[DFT-r2SCAN] w-AlN:Y with Y at 8.33% of cation sites, (0001) film at +3% biaxial strain, one quasi-random Al44Y4N48 cell, single domain (remark: not checked against measurements): piezoelectric constant e33 = 2.26 C/m², piezoelectric constant e31 = -0.45 C/m², piezoelectric constant e15 = -0.11 C/m², piezoelectric constant e31,f of a clamped film = -1.38 C/m²
[r²SCAN on HSE06 geometries] ZnO, Pt at the Zn position, charge +2, spin 1, about C3v symmetry, nucleus: Zn with 4 O at 1.94 to 2.02 Å, 3.36 Å from the atom with the most spin, mean of 6 alike (remark: the ground state is unsure): quadrupole coupling eQVzz/h of ⁶⁷Zn = 17.2 MHz, net spin on the atom (in its Voronoi cell) = 0.013 electrons
[ωB97M-V//ωB97X-D3(BJ)] gas-phase dissociation SiH2F(NsBu2) → SiHF(NsBu2) + H (remark: not checked against measurements): bond dissociation energy at 0 K = 4.07 eV
[rev-vdW-DF2//r²SCAN+rVV10] EtSH adsorbed on a free sheet of graphene, coverage 0.77 per nm², intact (remark: not checked against measurements): adsorption energy (negative if bound) = -0.31 eV
[scalar-relativistic r²SCAN] an isolated pair of neutral Nb and W atoms, lowest electronic state found, spin-unrestricted: net number of unpaired spins (0.35 Å apart) = 1, net number of unpaired spins (0.4 Å apart) = 3, net number of unpaired spins (0.45 Å apart) = 1, net number of unpaired spins (0.5 Å apart) = 1, net number of unpaired spins (0.6 Å apart) = 1, net number of unpaired spins (0.7 Å apart) = 1
[CCSD(T)//PBE0-D3(BJ)] gas-phase reaction RhHI2 → RhI + HI (remark: not checked against measurements; a ground state's spin is unsure; spin-orbit coupling is treated only roughly): reaction enthalpy at 298 K = 176.6 kJ/mol
[LAK on r²SCAN geometries] amorphous oxide with a metal composition of In:Ga:Zn = 1:3:2, O atom (neighbours Ga at 1.85 Å (which has 4 O), Ga at 1.85 Å (3 O), Zn at 1.98 Å (4 O); 2.8 Å from the defect) at an O vacancy holding one H (charge 0; as H on metal; the missing O was bonded to 2 Ga and 1 Zn; nearest metals Ga at 1.7 Å, Zn at 2.0 Å, Ga at 2.8 Å, Ga at 3.3 Å and Ga at 3.3 Å) (remark: a learned potential made the glass; it may ionize in a larger cell; this form is never the stable one in HSE06): net s spin on the atom (in its PAW sphere) = 0.009 electrons, net p spin on the atom (in its PAW sphere) = 0.063 electrons
[optB88-vdW//rev-vdW-DF2] the reaction Mo(CO)* → Mo* + CO* on Mo(111) (remark: the same calculation in rev-vdW-DF2 missed its lab check): activation barrier from the adsorbed reactant = 0.13 eV